DFT results

K₃NaSn₃Se₈ (potassium sodium tin selenide) [P4/nbm, No. 125] / r2SCAN+rVV10 / average Bader charge of K: 0.82 e / average Bader charge of Na: 0.84 e / average Bader charge of Sn: 1.26 e / average Bader charge of Se: -0.88 e